Calculated properties

compound, case, method, remark, result
dissociation of adsorbed cyclo[C(CH3)(O)CHCHCHCH] into cyclo[C(CH3)(O)CHCCHCH]* and H* on Rh(100), -, harmonic transition-state theory on r²SCAN+rVV10//rev-vdW-DF2, the same calculation in rev-vdW-DF2 missed its lab check on barriers, log10 of the forward rate constant in s⁻¹ at 200 °C 5.4; log10 of the forward rate constant in s⁻¹ at 300 °C 6.8; log10 of the forward rate constant in s⁻¹ at 400 °C 7.8; base-10 logarithm of the per-site reverse rate constant in s⁻¹ at 300 °C and unit coverages 8.6
reaction Ru(C2H5)Cp(CO)2* → Ru(CH3CH)Cp(CO)2* + H* on Ru(10-11), -, harmonic transition-state theory on r²SCAN+rVV10//rev-vdW-DF2, "the same calculation in rev-vdW-DF2 missed its lab check on barriers; the barrier may be far too high, as the path may not begin at the reactant's lowest pose", log10 of the forward rate constant in s⁻¹ at 200 °C 7.9; log10 of the forward rate constant in s⁻¹ at 300 °C 8.9; log10 of the forward rate constant in s⁻¹ at 400 °C 9.7; log10 of the reaction probability per gas-surface collision at 300 °C 0.0
reaction Mo(CH2CHCH2)Cp(CO)2* → Mo(CH2CHCH)Cp(CO)2* + H* on Mo(110) precovered with 9.1 NH per nm², cell cross-section 1.75 nm^2, harmonic transition-state theory on optB88-vdW//rev-vdW-DF2, "the same calculation in rev-vdW-DF2 missed its lab check on clean surfaces' barriers; the layer has a lower arrangement that the search missed; the layer rearranges into a higher form than its reference, and a lower one may exist; may be too fast, as any rise to the separated fragments isn't counted", "log10 of the forward rate constant in s⁻¹ at 200 °C 2.2; log10 of the forward rate constant in s⁻¹ at 300 °C 4.1; log10 of the forward rate constant in s⁻¹ at 400 °C 5.4; log10 γ (reaction probability per gas-phase collision with the surface, no blocking by the layer, 300 °C) 0.0"
dissociation of adsorbed H2 into 2 adsorbed H atoms on Ir(211) at a H precoverage of 9.1 nm⁻², cell cross-section 1.09 nm^2, harmonic transition-state theory on optB88-vdW//rev-vdW-DF2, "the same calculation in rev-vdW-DF2 missed its lab check on clean surfaces' barriers; a stray imaginary mode, so a lower structure may lie near; the saddle is mainly another motion than the bond's breaking", "log10 of the forward rate constant in s⁻¹ at 200 °C 9.4; log10 of the forward rate constant in s⁻¹ at 300 °C 9.7; log10 of the forward rate constant in s⁻¹ at 400 °C 9.8; base-10 logarithm of the per-site reverse rate constant in s⁻¹ at 300 °C and unit coverages 7.7; log10 γ (reaction probability per gas-phase collision with the surface, no blocking by the layer, 300 °C) -1.1"